At the DD-RSH-CAM with spin-orbit coupling level, Ba3As2O8 (R-3m) shows a theoretical E_gap of 8.30 eV.
At the HSE06 level, Ru8Al7MnO32 (P-1) shows a ΔEf of -1.75 eV/atom.
At the r²SCAN+rVV10 level, the (100) surface of Ag2CdGeS4 (Pc) shows a surface energy per unit area of 0.54 J m-2.
At the BEEF-vdW, on RPBE's structures level, the (001) surface of AgZr2Mg2 (I4/mmm) shows an E_ads(H) from BEEF-vdW of -0.16 eV.
At the r²SCANh level, sinoite (Si2ON2) shows a theoretical E_gap of 6.44 eV.
According to HSE06, BeHg2Te3 (Cmc2_1) has a theoretical E_gap of 1.21 eV.
At the r²SCAN level, V7Ti (R-3m) shows a ΔEf of 0.02 eV/atom.
At the r²SCAN (on a learned potential's structures, which DFT didn't relax again where its forces were small, with any size correction from that potential's own relaxations) level, NpSm6O12 (R-3) (ion: Cu, by: interstitial, directions: 1) shows a lowest energy barrier for long-range migration of interstitial Cu of 1.397 eV.
At the GGA-PBEsol level, the (211) surface of NdIr2 (Fd-3m) shows a surface energy per unit area of 2.13 J m-2.
According to r²SCAN, HfNi2Si (P6_3/mmc) has a volume of 13.4 Å^3/atom.
At the r²SCAN level, Nb2Ru (P-3m1) shows a modulus of rigidity of 95 GPa and a Young modulus of 249 GPa.
According to HSE06, HfBa2O4 (I4/mmm) has a theoretical min. direct gap of 5.07 eV, a theoretical SOC-corrected band gap of 4.85 eV, a theoretical density of 7.36 g/cm^3 and an energy above the convex hull of competing phases of -11 meV/atom.